Computed values

DFT (r2SCAN) gives a dilute S impurity in MnP-type IrSi a heat of solution of S on Si's site of 0.73 eV, a heat of solution of S on Si's site at saturation of 1.43 eV, a change of volume by one atom of S on Si's site of 1.8 Å³ and a binding energy of S on Si's site with a vacancy of 0.52 eV.